DFT results

[PET-OMAD-S (machine-learned potential)] BaKSeI (space group P4/mmm): K0 = 22 GPa
[GW (G0W0@HSE06)] Li2RbCsSe2 (space group P4mm): calculated lowest direct band-gap energy E_dir = 4.252 eV
[TASK] MgCaSe2 (space group R-3m): direction-averaged hole mass mh (harmonic mean) = 0.499 m_e
[vdW-DF-cx] CoV2 (space group I4/mcm): V/N = 12.3 Å³/atom